amorphous SiO2 with 4.1 OH per nm², band of the antisymmetric Si-O stretch of OH bonded to Si (mixed with the bend of OH bonded to Si; motion of the slab's own bonds; one mode per cell) at the reacting site after the step O-H* + SiMe3Cl → O-SiMe3* + HCl, 1.5 nm² cell
functional: rev-vdW-DF2
remark: one small patch, and a learned potential made the glass; the product may have lower forms
mean length of the bonds involved in the stretch: 1.618 angstrom

otherwise H-terminated Si(110), band of the Si-H stretch of SiH bonded to three Si (2 modes per cell) at the reacting site after the step Si2H6(g) → SiH3* + SiH3* (at two bonded surface atoms (bare Ge and bare Ge)), simulation cell of 1.3 nm²
functional: r2SCAN+rVV10
remark: the product may have lower forms
mean length of the bonds involved in the stretch: 1.492 angstrom
longitudinal interatomic force constant (Cartesian IFC) of the bond: 15.9 eV/Å²